Calculations on the gas-phase ion-pair formation e⁻ + Cp → C5H4⁺ (SMILES [C]1C=CC=C1) + H⁻ + e⁻ (parent molecule: cyclopentadienyl radical) with PBE0-D3(BJ)//ωB97X-D3(BJ) (remark: not checked against measurements) yield a thermodynamic energy threshold E_thr at 0 K of 12.61 eV.
Calculations on oxygen vacancy in 1:1:4 amorphous In-Ga-Zn oxide (In:Ga:Zn cation ratio) (sample #3, 156 atoms) with r2SCAN + transition-state theory (remark: a learned potential made the glass; not checked against measurements) yield a base-10 logarithm of the defect diffusivity in cm²/s at 100 °C, Fermi energy at the conduction band edge, with trapping at charge 0 of -19.1, a base-10 logarithm of the defect diffusivity in cm²/s at 200 °C, Fermi energy at the conduction band edge, with trapping at charge 0 of -15.3, a base-10 logarithm of the defect diffusivity in cm²/s at 300 °C, Fermi energy at the conduction band edge, with trapping at charge 0 of -12.8 and a base-10 logarithm of the defect diffusivity in cm²/s at 400 °C, Fermi energy at the conduction band edge, with trapping at charge 0 of -11.1.